DFT results

MgZnPbSnSe₄ (No. 10), on the lattice of MgZnPbSnS4 by r2SCAN → calculated band gap 0.00 eV
B2 PdAl, -1.2% biaxial strain in the (001) plane by r2SCAN (remark: doubtful: the k-mesh, or the interpolation on it, may be too coarse) → density 7.833 g/cm³, mean distance to the nearest neighbour 2.639 Å, shortest distance from Pd to its first shell of neighbours 2.639 Å, longest distance from Pd to its first shell of neighbours 2.639 Å, strain normal to the (001) plane 1.952 %; vs measured: unstrained PdAl (cubic, Pm-3m): density 7.812 g/cm³ (phase stable above 1128 K, X-ray)
Ir₃In₂Al (No. 123), +1.2% biaxial strain in the (001) plane by PBEsol (remark: without LO-TO splitting) → top optical phonon 355 cm-1
MoRh2Zn (I4/mmm) by r2SCAN → volume 14.0 Å³/atom